DFT results

Q: What does r2SCAN give for the neutral point defect V_As (site 4 of 6) in niobium molybdenum arsenide NbMo3As6 in No. 8 (30-atom cell)?
A: The average outward breathing displacement of the defect's nearest neighbours is 0.006 Å and the largest displacement of a host atom is 0.125 Å.

Q: What does r²SCAN+rVV10 give for the point defect Mn_Si in Cu2CdSiS4 in No. 31 (1 in 4)?
A: The substitution energy E_sub is 0.55 eV.

Task: estimate the r²SCAN+rVV10 result for the rhodium nickel phosphide RhNiP in No. 129.
Answer: density of states within about 0.4 eV of the Fermi energy 0.178 states/eV per atom

Task: estimate the r2SCAN result for the point defect Ge_I (site 2 of 2) in a sheet of LiInI4O12 (1 in 8).
Answer: total spin moment m_s of the cell 1 μ_B and largest local magnetic moment (spin contribution) 0.377 μ_B

Q: What does r2SCAN give for a free-standing 2D crystal of TiP2O6F2 in No. 164 (2 layers)?
A: The hole conductivity effective mass (directional harmonic mean) is 1.288 m_0.

Q: What does PET-OMat-S (machine-learned potential) give for PdNiIn3 intermetallic in No. 164?
A: The G_Hill is 36.92 GPa, the Young's modulus (Voigt–Reuss–Hill average) is 97.14 GPa, the single-crystal elastic constant C11 is 125.8 GPa, the single-crystal elastic constant C12 is 66.34 GPa, the single-crystal elastic constant C13 is 60.26 GPa and the single-crystal elastic constant C33 is 168.6 GPa.

Task: estimate the r²SCAN+rVV10 result for the niobium chromium gallium carbide NbCrGaC in No. 186.
Answer: density of states within about 0.4 eV of the Fermi energy 0.618 states/eV per atom

Q: What does PBEsol give for the neutral point defect V_N (site 4 of 4) in scandium aluminum nitride Sc7AlN8 in No. 47 (32-atom cell, from the pure elements)?
A: The formation energy is 3.29 eV.